When Cd$_{2}$AsCl (space group I$\bar{4}$2d) is calculated with GGA-PBEsol, the bulk modulus K is 35 GPa.